{"formula": "orthorhombic Ga3ZnTh2", "sg": "Fmmm", "xc": "DFT (PBEsol)", "bulk modulus [GPa]": 101}